Computed values

We ran r²SCAN ΔSCF on r²SCAN+rVV10 geometries on a surface In atom (bonded to 5 O, and to S of the adsorbate; 1.6 Å below the adsorbate-free surface's top heavy atom) beside reacted EtSH (split into C2H5S (on In) and H (on O)) on bixbyite-phase In₂O₃(111) after hydroxylation, with 3.4 OH/nm² in bridging positions (adsorbed at a surface density of 0.56 × 10¹⁴ per cm²) (remark: its lab check passed, but had no case like this; its calibration, in a metal, may not carry over; other products may be lower) and found that its EB(In 3d5/2) (adsorbate-free surface E_vac = 0, calibrated to one experimental line) is 448.64 eV.
When an In atom (in C2H7InNO; bonded to O and N, and to 2 O of the surface) of the adsorbed product of the step O-In(NMe2)2* + H2O → O-In(NMe2)(OH)* + HNMe2 (earlier: In(NMe2)3 monomer binds at O-H and loses NMe2 as HNMe2) on amorphous InGaZnO₄ surface at a coverage of 6.9 OH per nm² (adsorbed at a surface density of 0.86 × 10¹⁴ per cm²) is calculated with PBEsol ΔSCF on r²SCAN+rVV10 geometries (remark: its lab check passed, but had no case like this; one small patch, and a learned potential made the glass; the surface is metastable, as it has a lower form; its calibration, in a metal, may not carry over; the product may have lower forms), the EB(In 3d5/2) (adsorbate-free surface E_vac = 0, calibrated to one experimental line) is 449.74 eV.
We ran r²SCAN ΔSCF on r²SCAN+rVV10 geometries on an In atom (in C2H6In; bonded to 2 C, and to 4 Mo of the surface) of the adsorbed product of the step InMe3 → InMe2* + Me* on adsorbate-free Mo (110) facet (adsorbed at a surface density of 0.89 × 10¹⁴ per cm²) (remark: its lab check passed, but had no case like this; its calibration, in a metal, may not carry over; the product may have lower forms) and found that its binding energy of the In 3d5/2 photoemission line (zero at the Fermi level, calibrated using one measured line) is 443.75 eV.
When an In atom (bonded to 3 C, and to O of the surface) of intact adsorbed InEt3 on (101)-oriented α-cristobalite SiO₂ with a single-silanol surface concentration of 4.9 × 10¹⁴ cm⁻² (adsorbed at a surface density of 0.61 × 10¹⁴ per cm²) is calculated with HSE06 ΔSCF on r²SCAN+rVV10 geometries (remark: its lab check passed, but had no case like this; its calibration, in a metal, may not carry over), the EB(In 3d5/2) (adsorbate-free surface E_vac = 0, calibrated to one experimental line) is 449.10 eV.